First-principles data

At the r2SCAN+rVV10 level, benzenethiol adsorbed on amorphous HfO2 film surface with an areal OH density of 6.7/nm² (1.19 nm² supercell) (remark: one patch of a glass that a learned potential made) shows a minimum interatomic distance between S of the adsorbed molecule and Hf of the substrate surface of 3.02 Å and a net Bader charge of the adsorbed molecule of 0.05 e.